Calculations on BaRhSiO6 (space group P312) with r2SCAN yield a formation energy of -1.94 eV per atom.